DFT results

Crystal & System & Functional & Remark & Average back-bond ICOHP to Cu before surface modification (bonds that stay intact, surface Cu that receives 1 added O) [eV] & Mean ICOHP of the intact Cu–Cu back bonds after modification, for surface Cu bonded to 1 added O [eV] \\
\hline
initially unpassivated copper (111) surface with oxygen adsorbed to an areal density of 27.3 atoms/nm² & periodic surface cell, 0.66 nm² in area & r²SCAN+rVV10 & a rebuilt layer, which a real surface needn't reach; from a provisional projection & -0.83 & -0.78 \\